DFT results

Cu adatom on a free-standing 1H-WS2 monolayer with a nearest-neighbour S divacancy in the top layer, at the transition state for passing through | r2SCAN+rVV10 | height relative to the layer mid-plane (negative below): -0.21 Å | Bader charge of Cu: 0.00 e | Hirshfeld atomic spin moment, Cu: 0.12 μ_B | M_tot: 1 μ_B | nearest-neighbor Cu–S distance: 2.19 Å | nearest-neighbor Cu–W distance: 2.33 Å